DFT results

amorphous Al62Y25Sr13 oxide by r²SCAN+rVV10 (remark: a learned potential made the glass) -> clamped-ion relative permittivity 3.09, ε(0) 11.3
amorphous Al2SiO5, interstitial C, mean over sites, Fermi level at the valence band's top, against graphite by r2SCAN (remark: the same calculation in HSE06 failed its lab check; a learned potential made the glass) -> defect formation energy (q = +2) 0.22 eV, defect formation energy (q = +1) 2.48 eV, defect formation energy (q = 0) 4.20 eV, defect formation energy (q = -1) 7.17 eV, defect formation energy (q = -2) 10.84 eV
a-Si30Al12.2O16.8N41 by r²SCAN+rVV10 (remark: a learned potential made the glass) -> clamped-ion relative permittivity 3.66, ε(0) 8.21
a-B0.742N0.258:H (38 at.% H, density 1.966 g/cm³) by r²SCAN+rVV10 (remark: a learned potential made the glass) -> harmonic phonon specific heat at 100 K 0.195 J/(g K), harmonic phonon specific heat at 150 K 0.399 J/(g K), harmonic phonon specific heat at 200 K 0.642 J/(g K), harmonic phonon specific heat at 250 K 0.899 J/(g K), harmonic phonon specific heat at 300 K 1.15 J/(g K), harmonic phonon specific heat at 400 K 1.57 J/(g K)
a-TiO2, As replacing Ti (As_Ti) by HSE06 (remark: this method missed its lab check; a learned potential made the glass) -> spread (1σ) across sites of the vertical defect level above E_v for charge 0 to +1 0.31 eV, spread (1σ) across sites of the vertical defect level above E_v for charge 0 to -1 0.16 eV, spread (1σ) across sites of the vertical defect level above E_v for charge -1 to 0 0.12 eV
amorphous Si49Al33Y18 oxynitride with 8% N by HSE06 (remark: a learned potential made the glass) -> calculated bandgap with tail states 4.728 eV
a-Ti-Nb-O (cation ratio Ti:Nb = 61:39) by r²SCAN+rVV10 (remark: a learned potential made the glass; this method failed its lab check; its conductivities tend to be low) -> Allen–Feldman thermal conductivity κ_AF at T = 100 K 0.468 W m-1 K-1, Allen–Feldman thermal conductivity κ_AF at T = 150 K 0.668 W m-1 K-1, Allen–Feldman thermal conductivity κ_AF at T = 200 K 0.812 W m-1 K-1, Allen–Feldman thermal conductivity κ_AF at T = 250 K 0.916 W m-1 K-1, Allen–Feldman thermal conductivity κ_AF at T = 400 K 1.09 W m-1 K-1, Allen–Feldman thermal conductivity κ_AF at T = 500 K 1.14 W m-1 K-1
a-In2ZnO4 by r²SCAN+rVV10 (remark: a learned potential made the glass; this method failed its lab check; its conductivities tend to be low) -> Allen–Feldman thermal conductivity κ_AF at T = 100 K 0.454 W m-1 K-1, Allen–Feldman thermal conductivity κ_AF at T = 150 K 0.591 W m-1 K-1, Allen–Feldman thermal conductivity κ_AF at T = 200 K 0.685 W m-1 K-1, Allen–Feldman thermal conductivity κ_AF at T = 250 K 0.748 W m-1 K-1, Allen–Feldman thermal conductivity κ_AF at T = 400 K 0.842 W m-1 K-1, Allen–Feldman thermal conductivity κ_AF at T = 500 K 0.869 W m-1 K-1
a-HfSiO4, Hf-on-Si antisite (Hf_Si), mean across sites by HSE06 (remark: this method failed its lab check; a learned potential made the glass; the carrier often lies away from the defect) -> (-/0) acceptor level above the valence band 5.27 eV, (-/0) acceptor level below the conduction band 0.67 eV
copper-yttrium-titanium amorphous alloy (64 at.% Cu, 23 at.% Y and 13 at.% Ti) by r2SCAN (remark: a learned potential made the glass; not converged) -> Seebeck coefficient α (T = 300 K) 4.5 uV/K
zirconium-platinum-phosphorus amorphous alloy (50 at.% Zr, 35 at.% Pt and 15 at.% P) by r2SCAN (remark: a learned potential made the glass) -> ρ_KG(300 K) 220 μΩ·cm
a-Na2Si2O5, Cr replacing Si (Cr_Si), mean across sites by HSE06 (remark: this method failed its lab check; a learned potential made the glass; HSE06 spreads holes too much in silica; only 2 of 6 sites gave a value) -> effective correlation energy U for charge state +1 1.58 eV